DFT results

formula	symmetry	functional	remark	result
W3Mo4	C2/m	EAM (force field)	-	lowest optical phonon frequency at Γ (imaginary shown as negative) 139.7 cm-1
AgCrSeTe	R3m	LDA	-	lowest optical phonon frequency at Γ (imaginary shown as negative) 52.93 cm-1
Pt3Pd2	R-3m	MACE-MPA-0 (machine-learned potential)	-	lowest optical phonon frequency at Γ (imaginary shown as negative) 43.08 cm-1
ordered Ta0.25Nb0.75	Fm-3m	PBE	-	lowest optical phonon frequency at Γ (imaginary shown as negative) 144.4 cm-1
ordered Hg0.5Zn0.5Se	P3m1	PBEsol	-	lowest optical phonon frequency at Γ (imaginary shown as negative) 29.20 cm-1
BaHfZn2	P4/mmm	PBE	-	lowest optical phonon frequency at Γ (imaginary shown as negative) 62.99 cm-1
RuNiSi4	C2/m	PET-OMat-S (machine-learned potential)	-	lowest optical phonon frequency at Γ (imaginary shown as negative) 98.92 cm-1
TiCrN2	P4/mmm	PBEsol	-	lowest optical phonon frequency at Γ (imaginary shown as negative) 148.9 cm-1
PdNi2	P-3m1	PBE	-	lowest optical phonon frequency at Γ (imaginary shown as negative) 91.99 cm-1
SnGeSiN4	P2_1/m	PBEsol	-	lowest optical phonon frequency at Γ (imaginary shown as negative) 86.54 cm-1
VPtNi	Imm2	MACE-MPA-0 (machine-learned potential)	-	lowest optical phonon frequency at Γ (imaginary shown as negative) 123.4 cm-1
Fe2PtNi9	P-3m1	PBE	-	lowest optical phonon frequency at Γ (imaginary shown as negative) 96.61 cm-1
Ba2TiMnSb4	I-4m2	PET-OMat-S (machine-learned potential)	-	lowest optical phonon frequency at Γ (imaginary shown as negative) -83.14 cm-1
ordered Rb0.5K0.5CuO2	Amm2	MACE-MPA-0+D3(BJ) (machine-learned potential)	doubtful: it relaxed to a cell whose proportions differ from the given one's by over 8%	lowest optical phonon frequency at Γ (imaginary shown as negative) 71.61 cm-1
ordered NiGe0.5Si0.5	P2_1/m	SevenNet-0 (machine-learned potential)	-	lowest optical phonon frequency at Γ (imaginary shown as negative) 90.44 cm-1
HfNF	Pmn2_1	PBE	-	lowest optical phonon frequency at Γ (imaginary shown as negative) 94.41 cm-1
ZrSiC2	R3m	PBEsol	-	lowest optical phonon frequency at Γ (imaginary shown as negative) 128.6 cm-1
CaHfIrZn	F-43m	PBEsol	-	lowest optical phonon frequency at Γ (imaginary shown as negative) 80.31 cm-1
ordered Sb2Se1.5Te1.5	C2/m	PET-OMAD-S (machine-learned potential)	-	lowest optical phonon frequency at Γ (imaginary shown as negative) 28.48 cm-1
ordered Ga0.2Al0.8As	Cm	PET-OMat-S (machine-learned potential)	-	lowest optical phonon frequency at Γ (imaginary shown as negative) 74.37 cm-1
ordered In0.5Ga0.5S	P3m1	MACE-MPA-0+D3(BJ) (machine-learned potential)	-	lowest optical phonon frequency at Γ (imaginary shown as negative) 22.98 cm-1
RhCo	C2/m	PBEsol	-	lowest optical phonon frequency at Γ (imaginary shown as negative) 125.0 cm-1
ordered GaTe0.25Se0.75	Cm	MACE-MPA-0+D3(BJ) (machine-learned potential)	-	lowest optical phonon frequency at Γ (imaginary shown as negative) 20.88 cm-1
Ga2AlP2As	P3m1	PBEsol	-	lowest optical phonon frequency at Γ (imaginary shown as negative) 66.50 cm-1; mean high-frequency relative permittivity 10.48
GaAlNP	R3m	MACE-MPA-0 (machine-learned potential)	-	lowest optical phonon frequency at Γ (imaginary shown as negative) 109.8 cm-1
ordered PtS0.5Te0.5	P2_1/m	PET-OMAD-S (machine-learned potential)	-	lowest optical phonon frequency at Γ (imaginary shown as negative) 67.28 cm-1
MnFeSe2	P-3m1	PET-OMat-S (machine-learned potential)	-	lowest optical phonon frequency at Γ (imaginary shown as negative) 130.1 cm-1
CoAgSi4	R-3m	SevenNet-0 (machine-learned potential)	doubtful: it relaxed to a cell whose proportions differ from the given one's by over 8%	lowest optical phonon frequency at Γ (imaginary shown as negative) 41.81 cm-1
SnPtS2Se2	P2/m	MACE-MPA-0+D3(BJ) (machine-learned potential)	-	lowest optical phonon frequency at Γ (imaginary shown as negative) 83.21 cm-1
Li2NbBiO6	R-3	SevenNet-l3i5 (machine-learned potential)	-	lowest optical phonon frequency at Γ (imaginary shown as negative) 112.0 cm-1
MgAu2Al	P63/mmc	MACE-MPA-0 (machine-learned potential)	-	lowest optical phonon frequency at Γ (imaginary shown as negative) 36.43 cm-1
Fe2GeSi	P21	SevenNet-0 (machine-learned potential)	-	lowest optical phonon frequency at Γ (imaginary shown as negative) 100.8 cm-1